According to r2SCAN-L, Nb3Rh in Pm-3n (+1.5% biaxial strain in the (001) plane) has a density of states within about 0.2 eV of the Fermi level of 0.749 states/eV per atom, an energy relative to the unstrained cell of 9.598 meV/atom and a mean in-plane stress, positive in tension of 6.045 GPa. According to DFT-r2SCAN, CuAg$_{2}$In in I4/mmm, no. 139 has a density of states within about 0.2 eV of the Fermi level of 0.291 states/eV per atom and a mean Fermi velocity of 12.18 10⁵ m/s. At the PBEsol+SOC level, Fe2Ga2Ge in P-3m1 (remark: not the ground state) shows a density of states within about 0.2 eV of the Fermi level of 0.903 states/eV per atom, a largest spin moment on one atom of 1.710 μB and a largest orbital moment on one atom, in size of 0.050 μB. At the r2SCAN+D3(BJ) level, HfTiTe$_{4}$ in P2/m, no. 10 (under an applied pressure of 3 GPa) shows a density of states within about 0.2 eV of the Fermi level of 0.324 states/eV per atom. At the rVV10 level, ZrTi$_{2}$Te$_{6}$ in P$\bar{3}$1m, no. 162 shows a density of states within about 0.2 eV of the Fermi level of 0.494 states/eV per atom, a shear modulus (Hill average) of 18.90 GPa, a Young's modulus (Hill average) of 47.60 GPa, an elastic constant C11 of 72.11 GPa, an elastic constant C12 of 20.58 GPa and an elastic constant C13 of 17.74 GPa. At the TM level, Mo$_{5}$Cu in P4/mmm, no. 123 shows a density of states within about 0.2 eV of the Fermi level of 0.868 states/eV per atom. According to DFT-HSE06, LaFe2Ga2 in I4/mmm has a density of states within about 0.2 eV of the Fermi level of 0.597 states/eV per atom, a spin polarisation near the Fermi level of -11.03 % and a largest spin moment on one atom of 3.364 μB. According to HISS, RuPd$_{2}$NiGe$_{2}$ in P$\bar{4}$m2, no. 115 (+1.5% [001] uniaxial strain) has a density of states within about 0.2 eV of the Fermi level of 0.425 states/eV per atom. At the optB88-vdW level, Ca$_{2}$Rh$_{3}$Cu in R$\bar{3}$m, no. 166 shows a density of states within about 0.2 eV of the Fermi level of 0.964 states/eV per atom. According to rev-vdW-DF2, TaTiSi$_{4}$ in Cm, no. 8 has a density of states within about 0.2 eV of the Fermi level of 0.436 states/eV per atom. At the N12 level, EuNiGe$_{3}$ in I4mm, no. 107 shows a density of states within about 0.2 eV of the Fermi level of 0.483 states/eV per atom, a spin polarisation near the Fermi level of 34.16 % and a largest spin moment on one atom of 6.556 μB. At the DFT-HSE06 level, Zr$_{2}$AuZn in Cmmm, no. 65 shows a density of states within about 0.2 eV of the Fermi level of 0.630 states/eV per atom, a mean Fermi velocity of 6.120 10⁵ m/s, a shear modulus (Hill average) of 51.94 GPa, a Young's modulus (Hill average) of 136.2 GPa, a Poisson's ratio (Hill average) of 0.311 and a longitudinal speed of sound in a polycrystal of 4.426 km/s. According to HISS, TaW$_{2}$Nb in C2/m, no. 12 (at the lattice parameters of TaW$_{2}$Mo) has a density of states within about 0.2 eV of the Fermi level of 0.635 states/eV per atom and a mean Fermi velocity of 6.995 10⁵ m/s. According to DFT-HSE06, B20 PtAl in P213 (+3.6% uniaxial strain along [111], other dimensions held) has a density of states within about 0.2 eV of the Fermi level of 0.165 states/eV per atom, an energy relative to the unstrained cell of 16.92 meV/atom and a uniaxial stress, positive in tension of 10.01 GPa. At the r2SCAN+SOC level, AuAgIn$_{3}$Sn in Pmm2, no. 25 (under an applied pressure of 1.5 GPa) shows a density of states within about 0.2 eV of the Fermi level of 0.344 states/eV per atom. According to r2SCAN+D3(BJ)-ATM, AgCd in P4/mmm, no. 123 has a density of states within about 0.2 eV of the Fermi level of 0.248 states/eV per atom, a mean Fermi velocity of 15.65 10⁵ m/s, a Drude plasma energy (mean over directions) of 9.313 eV, a Drude plasma energy (in the basal plane) of 9.291 eV, a Drude plasma energy (along c) of 9.355 eV and a resistivity times mean free path, ρλ (mean over directions) of 8.855 10⁻¹⁶ Ω m². According to optB88-vdW, Sc$_{2}$HfPd in P4/mmm, no. 123 (at the lattice parameters of Sc$_{2}$HfCu) has a density of states within about 0.2 eV of the Fermi level of 1.229 states/eV per atom and a mean Fermi velocity of 2.714 10⁵ m/s. At the r2SCAN+SOC level, PbGe$_{7}$ in I$\bar{4}$2m, no. 121 shows a density of states within about 0.2 eV of the Fermi level of 0.023 states/eV per atom. At the DFT-HSE06 level, BaLaNi$_{2}$Sb$_{2}$ in P$\bar{3}$m1, no. 164 shows a density of states within about 0.2 eV of the Fermi level of 0.271 states/eV per atom. According to HISS, A15 V$_{3}$Ga has a density of states within about 0.2 eV of the Fermi level of 1.070 states/eV per atom. At the r2SCAN+rVV10 level, NiAgAl$_{2}$ in R3m, no. 160 shows a density of states within about 0.2 eV of the Fermi level of 0.409 states/eV per atom and a mean Fermi velocity of 5.601 10⁵ m/s. At the DFT-HSE06 level, Pd$_{2}$Si in P$\bar{6}$2m, no. 189 shows a density of states within about 0.2 eV of the Fermi level of 0.157 states/eV per atom. At the DFT-PBEsol level, LaAu$_{2}$Zn$_{2}$B in P4/mmm, no. 123 (at the lattice parameters of LaRh$_{2}$Zn$_{2}$B) shows a density of states within about 0.2 eV of the Fermi level of 0.535 states/eV per atom, a Drude plasma energy (mean over directions) of 4.108 eV, a Drude plasma energy (in the basal plane) of 4.689 eV, a Drude plasma energy (along c) of 2.581 eV, a resistivity times mean free path, ρλ (mean over directions) of 14.62 10⁻¹⁶ Ω m² and a resistivity times mean free path, ρλ (in the basal plane) of 11.72 10⁻¹⁶ Ω m². At the DFT-PBEsol level, Au$_{2}$HgPbTe$_{4}$ in I$\bar{4}$2m, no. 121 shows a density of states within about 0.2 eV of the Fermi level of 0.368 states/eV per atom, a shear modulus (Hill average) of 11.33 GPa, a Young's modulus (Hill average) of 31.53 GPa, an elastic constant C11 of 58.08 GPa, an elastic constant C12 of 44.76 GPa and an elastic constant C13 of 43.95 GPa. At the DFT-r2SCAN level, NiB$_{4}$ in R$\bar{3}$m, no. 166 shows a density of states within about 0.2 eV of the Fermi level of 0.159 states/eV per atom. At the DFT-r2SCAN level, VMoN in P4/nmm, no. 129 shows a density of states within about 0.2 eV of the Fermi level of 0.567 states/eV per atom. At the DFT-PBEsol level, Cu2In in C2/c (+2.4% biaxial strain in the (010) plane, other dimensions held) shows a density of states within about 0.2 eV of the Fermi level of 0.290 states/eV per atom, an energy relative to the unstrained cell of 12.79 meV/atom and a mean in-plane stress, positive in tension of 5.361 GPa. According to vdW-DF-cx, Ru$_{3}$Zn in Pmmm, no. 47 has a density of states within about 0.2 eV of the Fermi level of 0.981 states/eV per atom and a mean Fermi velocity of 3.964 10⁵ m/s. According to WC, MoSi2-type Ti2Pd in I4/mmm has a density of states within about 0.2 eV of the Fermi level of 0.643 states/eV per atom and a mean Fermi velocity of 4.039 10⁵ m/s. At the DFT-PBEsol level, CuCd$_{2}$GaO$_{4}$ in I$\bar{4}$2m, no. 121 shows a density of states within about 0.2 eV of the Fermi level of 0.331 states/eV per atom, a spin polarisation near the Fermi level of -59.21 % and a largest spin moment on one atom of 0.117 μB. According to vdW-DF-cx, CuTaAl$_{6}$ in P4/mmm, no. 123 (at the lattice parameters of TiTaAl$_{6}$) has a density of states within about 0.2 eV of the Fermi level of 0.509 states/eV per atom. At the DFT (LDA) level, Ga$_{5}$N$_{3}$P$_{2}$ in R3m, no. 160 shows a density of states within about 0.2 eV of the Fermi level of 0.049 states/eV per atom.